Crystal, Space group, System, Functional, Remark, Result
gas-phase reaction Pd(CO)4 → Pd(CO)3 + CO, -, -, PBE0-D3(BJ), -, Pd-C distance to the leaving ligand in the reactant 2.001 Å; total Wiberg-Mayer bond order to the leaving ligand 0.56; relaxed force constant of the bond that breaks 129 N/m; Bader charge on the leaving ligand in the reactant -0.08 e; electronic dissociation energy to unrelaxed fragments 105 kJ/mol
Nb, Im-3m, "N trapped at a vacancy, N next to 6 Nb, including the vacancy's formation, N taken from N2 gas", r²SCAN, not checked against measurements, solution energy (without zero-point energy) -0.29 eV; solution energy (with zero-point energy) -0.28 eV
zinc oxide, -, "Zn-site Pd, net spin 2 μB at charge 0 and 1 μB at charge -1", HISS, "such barriers missed their lab check, and real ones can be far lower", classical capture barrier from the configuration-coordinate curves (electron capture at charge 0) 0.09 eV; Marcus capture barrier (electron capture at charge 0) 0.09 eV; classical capture barrier from the configuration-coordinate curves (hole capture at charge -1) 0.82 eV; Marcus capture barrier (hole capture at charge -1) 0.75 eV
the gas-phase reaction GaCl2(NiPr2) → GaHCl2 + iPrN=CMe2, -, -, PBE0-D3(BJ), -, magnitude of the transition state's imaginary frequency 753 cm-1; C-H distance in the transition state (breaking bond) 1.623 Å; Ga-N distance in the transition state (breaking bond) 1.949 Å; Ga-H distance in the transition state (forming bond) 1.687 Å
N₂ on (110)-oriented tetragonal MoSi₂ with a mixed Mo/Si terminating layer, -, -, rev-vdW-DF2, -, zero-point energy change on adsorption 0.06 eV; net Bader charge on the adsorbate -0.31 e; work function change on adsorption (one adsorbate per 1.25 nm²) 0.20 eV; highest harmonic wavenumber of the adsorbate 2108 cm-1
"thermal ALD of WSi2 on Si-terminated tetragonal WSi2(112) from W(CO)6, then SiH4, then H2", -, "doses: 10 Pa for 2 s then 100 Pa for 10 s then 100 Pa for 10 s, with 5 s purges", a mean-field microkinetic model on rev-vdW-DF2 (worse than guessing on published processes), "this model missed its lab check; growth from the precursor alone may be false; the model has no sink for the precursor's carbon, so any that stays limits growth; saturation is unsure, as dense layers rebuild the surface; unlimited, CVD-like growth from an endless supply of gas", net Si growth per cycle (400 °C) 56 atoms/nm²; net W growth per cycle (400 °C) 28 atoms/nm²
precursor complex of the gas-phase MoO₂Br₂ + SiH₃OH reaction yielding MoO(OSiH₃)(OH)Br₂, -, "singlet; second reactant: a molecular model of a lone silanol, in its smallest model; surface modeled: silica", ωB97M-V//ωB97X-D3(BJ), not checked against measurements, enthalpy at 298 K relative to the separated reactants -35.0 kJ/mol
bare SnO₂ rutile (110), -, "etch step CH3F(g) → CH3 (on 1 O) + F (on 1 Sn) (CH3F breaking its C-F bond), 1.29 nm² cell", transition-state theory on RPBE//r2SCAN+rVV10, not checked against measurements; sensitive to the slab's thickness, "log10 of the rate of crossing the barrier in s⁻¹ (from the gas at 1 Torr, per free site, 250 °C) -11.0; log10 of the rate of crossing the barrier in s⁻¹ (from the gas at 1 Torr, per free site, 600 °C) -5.5; log10 of the rate constant of crossing the barrier in s⁻¹ (from the adsorbed state, 25 °C) -13.1; log10 of the rate constant of crossing the barrier in s⁻¹ (from the adsorbed state, 250 °C) -2.5"
alpha-quartz silica, P3₂21, "Si-site Ir, charge +1, atom: O with 1 Si at 1.69 Å and 1 Ir at 1.81 Å, 1.8 Å from the defect", r²SCAN, -, Bader charge of O (ground state) -1.06 e; change in the Bader charge of O (from the perfect crystal) 0.56 e
zinc-blende Ge₀.₅Si₀.₅, -, Si-site Ni, r²SCAN, -, Bader charge of the Ni atom (defect charge -1) -0.17 e
monoclinic HfO2, P21/c, "C on O's site next to interstitial H, charge +1, on the O site with 3 Hf at 2.04 to 2.14 Å", r²SCAN, "such values missed their lab check, which had only other elements; the frozen core may make Hf's shifts 10 to 20% too large", initial-state Hf 4f binding-energy shift from the perfect crystal (mean over 2 atoms 2.4 Å from the defect's centre) -0.16 eV; initial-state Hf 4f binding-energy shift from the perfect crystal (one atom 2.6 Å from the defect's centre) 0.45 eV; initial-state Hf 4f binding-energy shift from the perfect crystal (one atom 3.0 Å from the defect's centre) 0.39 eV; initial-state Hf 4f binding-energy shift from the perfect crystal (one atom 3.1 Å from the defect's centre) 0.31 eV; initial-state Hf 4f binding-energy shift from the perfect crystal (one atom 3.2 Å from the defect's centre) 0.17 eV; initial-state Hf 4f binding-energy shift from the perfect crystal (one atom 3.6 Å from the defect's centre) 0.34 eV
gas-phase dissociative electron attachment e⁻ + HfCl2(OMe)2 → HfCl2(OMe)⁻ + OCH3, -, -, B2GP-PLYP-D3(BJ)//ωB97X-D3(BJ), not checked against measurements, thermochemical threshold energy at 0 K 4.40 eV
H interstitial near the interface of noncrystalline SiO₂ on noncrystalline InGaZnO₄ (model 2), -, "3.5 Å into the amorphous InGaZnO4 from interface 2, bonded to 1 O at charge +1, bonded to 1 Ga + 1 In at charge -1", r²SCAN, one site in one model; shallow levels aren't counted; its depth differs with its charge, stable charge across the gap of amorphous InGaZnO4 1 e
"CH₃F on an initially clean (010) face of NiSi, orthorhombic Pnma cell, shortest axis b", -, "coverage 0.89 per nm², intact", r2SCAN+rVV10, "the thin slab distorts; the surface is metastable, as it has a lower form", deformation energy of the surface 0.02 eV; deformation energy of the adsorbate 0.01 eV; interaction energy of the deformed adsorbate and surface -0.40 eV; nonlocal dispersion term of the adsorption energy -0.15 eV; zero-point energy change on adsorption 0.03 eV; highest harmonic wavenumber of the adsorbate 3144 cm-1
the gas-phase ion-pair formation e⁻ + SeCl(NMe2) → SeCl⁻ + NMe2⁺ + e⁻, -, -, PBE0-D3(BJ)//ωB97X-D3(BJ), "not checked against measurements; a ground state's spin is unsure; the ion is taken intact, though it has a lower isomer", thermochemical threshold energy at 0 K 8.62 eV
SiH₃F* dissociation to SiH₂F* + H* on the Ti₅Si₃(0001) surface exposing both Si and Ti, -, -, RPBE//rev-vdW-DF2, "the program warned about an electronic state; the saddle has no imaginary mode on a rigid slab; its magnetic state may differ from rev-vdW-DF2's; the barrier may be too low, as DFT didn't follow the whole path; it probably has a faster way to split; the saddle is mainly another motion than the bond's breaking", activation barrier from the adsorbed reactant 0.61 eV
a single Cu adatom on one layer of pseudomorphic Zn on Cu(111), -, -, RPBE, the same calculation in r2SCAN+rVV10 missed its lab check on metal adatoms; the added element's arrangement is assumed, adsorption energy from the free atom (negative if bound) -1.970 eV
clean Cu(111) vs. amorphous SiO₂ with 4.1 OH/nm², -, "initial uptake of isopropoxodimethylaluminium with no inhibitor, precursor at 10 Pa", transition-state theory on r2SCAN+rVV10 (no better than guessing on published processes), "this method missed its lab check on sticking probabilities; first steps on ideal surfaces, not a film's selectivity; one patch of a glass that a learned potential made; the reference surface relaxed to a lower form; the slab has a lower form; this approach missed its lab check on selectivity; uptake on Cu(111) may be too high; uptake on SiO2 may be too high", log10 of the uptake rate on Cu(111) over that on SiO2 (150 °C) 0.0; log10 of the uptake rate on Cu(111) over that on SiO2 (250 °C) 0.0; log10 of the uptake rate on Cu(111) over that on SiO2 (350 °C) 0.0
β-Si₃N₄(0001) with F and NH coverages of 6.0 and 6.0 nm⁻², -, "etch step (*N)2SiF2 + HF(g) → (*N)SiF3 + *NH (HF breaking the Si-N back bond; once the site has reacted with 1 HF; the site also has a dative bond to *NH2), 1.50 nm² cell", transition-state theory on HSE06-D3(BJ)//r2SCAN+rVV10, r2SCAN+rVV10 missed its lab check on barriers, "log10 of the rate of crossing the barrier in s⁻¹ (from the gas at 1 Torr, per free site, 25 °C) -9.7; log10 of the rate of crossing the barrier in s⁻¹ (from the gas at 1 Torr, per free site, 250 °C) -4.6; log10 of the rate of crossing the barrier in s⁻¹ (from the gas at 1 Torr, per free site, 600 °C) -1.8"
gas-phase electron-impact dissociative ionization AlFCl + e⁻ → Cl⁺ + AlF + 2e⁻, -, -, B2GP-PLYP-D3(BJ)//ωB97X-D3(BJ), not checked against measurements, thermochemical threshold energy at 0 K 15.78 eV
Sr₃Ag₂, R3̄, r2SCAN structure, PBEsol, -, "product ρλ of resistivity and mean free path (constant mean free path, along a) 36.0 ×10⁻¹⁶ Ω m²; product ρλ of resistivity and mean free path (constant mean free path, along c) 25.7 ×10⁻¹⁶ Ω m²; product ρλ of resistivity and mean free path (constant mean free path, from the conductivity's mean over directions) 31.8 ×10⁻¹⁶ Ω m²"
rearranged bare β-Ga₂O₃(010) after HBr adsorption to a coverage of 10.2 nm⁻², -, 1.37 nm² cell, r2SCAN+rVV10, "a rebuilt layer, which a real surface needn't reach", mean Bader charge before the modification (lifted surface Ga bonded to 3 Br of the added atoms) 1.88 e; mean Bader charge after the modification (lifted surface Ga bonded to 3 Br of the added atoms) 1.53 e; mean length of the intact back bonds to O before the modification (lifted surface Ga bonded to 3 Br of the added atoms) 1.829 Å; mean length of the intact back bonds to O after the modification (lifted surface Ga bonded to 3 Br of the added atoms) 1.911 Å
amorphous In-Ga-Zn oxide (In:Ga:Zn = 1:1:2), -, "Zn atom (bonded to 4 O; 3.51 Å from the defect) at interstitial H (charge -1; as a hydroxyl; nearest metals Ga at 2.3 Å, Zn at 2.4 Å, Zn at 2.5 Å, Zn at 2.5 Å and In at 3.1 Å)", LAK on r2SCAN geometries, "such values missed their lab check; a learned potential made the glass; it may ionize in a larger cell; metals trap two of the electrons, and in HSE06 such forms are almost never as stable as charge +1", quadrupole coupling C_Q of ⁶⁷Zn 14.8 MHz
dimer-reconstructed Si(100)-(2×1) surface with each dimer atom capped by one F, -, "etch step (*Si)2SiF2 + F(g) → (*Si)SiF3 + *Si• (F• breaking the Si-Si back bond; once the site has reacted with 1 F2), 1.18 nm² cell", r2SCAN+rVV10, not checked against measurements; its electronic state is in doubt, reaction energy (from the separated reactants to the product) -4.11 eV
Li-In co-doped wurtzite ZnO with 8.33% Li and 8.33% In on the cation sites, -, "stress-free, one quasi-random Zn40Li4In4O48 cell, uniform polarization reversal through the layered hexagonal structure", PBEsol, not checked against measurements, "switching barrier 78.7 meV per formula unit; energy of the reversed state relative to the start, with the dopants left in place 0.8 meV per formula unit; spontaneous polarization (half the charge switched along c) 79.9 μC/cm²"
C, Fd-3m, "interstitial Ag, in the lowest form on its migration path", HSE06, the same calculation in r2SCAN missed its lab check, "relaxation volume (charge +1, Fermi level at the valence band top) 23.4 Å³; relaxation volume (charge +1, Fermi level at the conduction band bottom) 24.3 Å³"
monoclinic zirconia, -, "Zr-site Ru, net spin 2 μB at charge 0 and 1 μB at charge -1", HSE06, the host also self-traps holes; such values missed their lab check, emission width at 0 K (hole capture at charge -1) 0.52 eV
W(110)/a-HfO₂/W(110) stack, -, interface 2, HSE06, one small model of the interface; this method failed its lab check, electron barrier from the Fermi level to the oxide's CBM 1.48 eV
isolated C⁰–Ar⁰ atom pair, -, "lowest electronic state found, spin-unrestricted", scalar-relativistic r2SCAN, -, expectation value of S² (1.4 Å apart) 2.02; expectation value of S² (1.5 Å apart) 2.02; expectation value of S² (1.6 Å apart) 2.02; expectation value of S² (1.8 Å apart) 2.02; expectation value of S² (2 Å apart) 2.01; expectation value of S² (2.2 Å apart) 2.01
amorphous phase of In-Ga-Zn-O with 1:1:4 cation stoichiometry, -, "Zn atom (bonded to 4 O; 2.64 Å from the defect) at an O vacancy holding two H (charge +2; as one H on metal and a hydroxyl; the missing O was bonded to 4 Zn; nearest metals Zn at 2.0 Å, Zn at 2.3 Å, Zn at 2.3 Å, Zn at 2.3 Å and Zn at 3.5 Å)", r²SCAN, "not checked against measurements; a learned potential made the glass; without the cell's charged background, about 0.2 eV higher per unit of positive charge; with the core hole its sign may differ", initial-state Zn 1s binding-energy shift (relative to its element's mean in the defect-free film) -0.27 eV; initial-state Zn 1s binding-energy shift (relative to the same atom without the defect) -0.03 eV
isolated O⁰–Sr⁰ atom pair, -, "lowest electronic state found, relative to the separate atoms", scalar-relativistic ωB97M-V, not checked against measurements, interaction energy (0.15 Å apart) 10078.9 eV; interaction energy (0.2 Å apart) 5886.5 eV; interaction energy (0.25 Å apart) 3778.6 eV; interaction energy (0.3 Å apart) 2495.7 eV; interaction energy (0.35 Å apart) 1701.6 eV; interaction energy (0.4 Å apart) 1197.6 eV
H_i near the a-HfO₂/1L-MoS₂ interface, -, "4.3 Å into the amorphous HfO2 from interface 1, bonded to 1 Hf + 1 O at charge +1, bonded to 2 Hf at charge -1", HSE06+D3(BJ), one site in one model; a metastable level; its depth differs with its charge; this method missed its lab check; includes rebonding, mass-weighted displacement ΔQ between the charge states (0/-1) 10.9 amu^½ Å